Simulation summary

Formula, Symmetry, Case, Theory, Remark, Result
Hf4CuZn3, P4/mmm, "(110) surface, 6.8 Å film", HSE06, doubtful, density of states within about 0.2 eV of the Fermi energy 0.669 states/eV per atom
CaRhGeSi2, I4mm, "(100) surface, 8.3 Å film", PBEsol, doubtful, density of states within about 0.2 eV of the Fermi energy 0.501 states/eV per atom
BaSr2In3(110) slab, "P4/mmm, No. 123", 8.6 Å thick, HSE06, -, density of states within about 0.2 eV of the Fermi energy 0.761 states/eV per atom
Cu5Zn2Al, -, "(100) thin film, thickness ≈ 7 Å, indexed as {110} in the underlying tetragonal cell", HSE06, doubtful, density of states within about 0.2 eV of the Fermi energy 0.312 states/eV per atom
Ir2RhAl8, -, "(001) film, about 11 Å thick (on the ordered crystal's own axes), with Ga for the outermost Al", r2SCAN, -, density of states within about 0.2 eV of the Fermi energy 0.218 states/eV per atom
WSb2S, C2/m, "(110) surface, 15.6 Å film", r2SCAN, -, density of states within about 0.2 eV of the Fermi energy 0.247 states/eV per atom
Ir2Zn2B(100) slab, "P4/mbm, No. 127", 5.7 Å thick, r²SCAN+SOC, -, density of states within about 0.2 eV of the Fermi energy 0.469 states/eV per atom
Ni5Ga4Al, P4/mmm, "(110) surface, 8.2 Å film", HSE12s, doubtful, density of states within about 0.2 eV of the Fermi energy 0.383 states/eV per atom
Pd5Ni(101) slab, "P4/mmm, No. 123", 10.6 Å thick, PBEsol, -, density of states within about 0.2 eV of the Fermi energy 1.796 states/eV per atom; spin polarisation in the vicinity of the Fermi level -40.66 %; maximum site-projected spin moment 0.981 μ_B
Y5Ir4In(110) slab, "P4/mmm, No. 123", 7.1 Å thick, rev-vdW-DF2, doubtful, density of states within about 0.2 eV of the Fermi energy 0.550 states/eV per atom
La2GaTe, Cmcm, "(001) surface, 8.7 Å film", HSE06, -, density of states within about 0.2 eV of the Fermi energy 0.644 states/eV per atom
MnFe2Co8Ni(010) slab, "Cmm2, No. 35", 10.5 Å thick, PBEsol, -, density of states within about 0.2 eV of the Fermi energy 1.360 states/eV per atom; spin polarisation in the vicinity of the Fermi level -36.34 %; maximum site-projected spin moment 2.927 μ_B
Sr2Ag2In, -, "(101) film, about 9 Å thick (on the ordered crystal's own axes), with Ba for the outermost Sr", r2SCAN, -, density of states within about 0.2 eV of the Fermi energy 0.643 states/eV per atom
CoPdNi2, P-6m2, "(11-20) surface, 3.8 Å film", r2SCAN, -, density of states within about 0.2 eV of the Fermi energy 0.917 states/eV per atom; spin polarisation in the vicinity of the Fermi level -59.67 %; maximum site-projected spin moment 2.143 μ_B
MnAu2Ga(110) slab, "Fm-3m, No. 225", 8.9 Å thick, WC, -, density of states within about 0.2 eV of the Fermi energy 0.452 states/eV per atom; spin polarisation in the vicinity of the Fermi level -27.75 %; maximum site-projected spin moment 4.343 μ_B
Ba5Sr4, "I4/mmm, No. 139", -, r2SCAN, -, density of states within about 0.2 eV of the Fermi energy 1.295 states/eV per atom